amorphous La0.9Be0.1O0.88N0.38 on GaN / r2SCAN with hybrid band edges (remark: a learned potential made the glass) / hole barrier -0.914 eV
Ni3Zr on amorphous ZrO2 / r2SCAN with HSE06 band edges (remark: a learned potential made the glass; doubtful) / hole barrier 3.914 eV